Simulation summary

With r2SCAN, we obtain for Na2BaZn (#99) a formation energy per atom of 0.0 eV atom⁻¹.